Formula  Space group  System  Theory  Remark  Result
La$_{8}$AgCu$_{2}$  #12  (110) slab, thickness t = 5.0 Å  PBEsol  -  work function Φ 2.8 eV
CuAsO$_{4}$  #109  (110) slab, thickness t = 9.0 Å  optB88-vdW  -  surface energy γ 0.7 J/m²
BaMg$_{5}$Ga$_{2}$  #71  (100) slab, thickness t = 11.2 Å  r²SCAN+SOC  -  surface energy γ 0.8 J/m²
Mg$_{2}$CdS$_{2}$Se  #36  (100) slab, thickness t = 6.2 Å  GW (G₀W₀@PBEsol)  -  calculated direct gap E$_{g}$,dir 4.583 eV
HfMo$_{11}$Ge$_{4}$  #9  distant pair  r²SCAN  -  density of states within about 0.4 eV of the Fermi energy 0.457 states/eV per atom
Hf3Ru2Ir  P4/mmm  neutral Ru vacancy, 24-atom cell, from the pure elements  BLYP  doubtful: it includes the strain energy of another functional's geometry  ΔE$_{f}$ 1.5 eV
Pb$_{6}$S$_{5}$Te  #12  -  PBEsol  doubtful: the gap is so narrow that the bands may be inverted  hole effective mass (harmonic mean over directions) 0.107 m0
ZrTiSe$_{2}$Te$_{2}$  #6  nanosheet, 2 layers thick  r²SCAN+D3(BJ)  -  work function Φ 5.1 eV
CaNi$_{4}$Au$_{8}$  #12  neutral antisite calcium on the nickel sublattice, simulation box of 26 atoms  PBEsol+DMFT  -  largest paramagnetic-state d-shell local moment at long times 0.300 Bohr magnetons; largest instantaneous d-shell magnetic moment 1.001 Bohr magnetons
ZrTaIr2  P4/mmm  (110) surface, 8.4 Å film  HLE17  -  work function Φ 4.5 eV
Cd$_{2}$Zn$_{5}$Te$_{7}$  #160  neutral tellurium-site vacancy (site 4 of 7), simulation box of 42 atoms  r²SCAN  -  average nearest-neighbor outward relaxation at the defect site -0.422 Å; max. displacement of host atoms 0.709 Å
NbPtSi  Pnma  (010) surface, 5.7 Å film  r²SCAN  -  density of states within about 0.2 eV of the Fermi energy 0.745 states/eV per atom